According to GGA-PBE, NbWRu2O8 (P2/m) (+1.6% biaxial strain in the (100) plane) has a longest Nb bond length in the first coordination shell of 2.014 Å and a strain perpendicular to the (100) plane of -2.431 %.
According to GGA-PBEsol, Sc2InAlN4 (I-4m2) (remark: without LO-TO splitting) has a highest optical phonon frequency at Γ of 606 cm⁻¹.
According to GGA-PBEsol, Li2PBiO6 (R3, rhombohedral) has a heat of formation of -1.71 eV/atom.
According to GGA-PBEsol, β1-NiZn (P4/mmm, tetragonal) has a density of states N(E) averaged over approximately EF ± 0.2 eV of 0.298 states/eV per atom, an average Fermi velocity of 7.394 10⁵ m/s, an orientationally averaged unscreened plasma frequency of 6.392 eV, a ħω_p,ab of 5.491 eV, a Drude plasma energy ħω_p along the c axis of 7.891 eV and an orientationally averaged ρλ figure of merit of 9.671 10⁻¹⁶ Ω m².